YLuInSc₃Pd₆ (space group Imm2, #44) / vdW-DF-cx (remark: doubtful: it includes the strain energy of another functional's geometry) / energy of mixing from YLu2Sc3Pd6 and YIn2Sc3Pd6 in the Immm structure: 8.420 meV/atom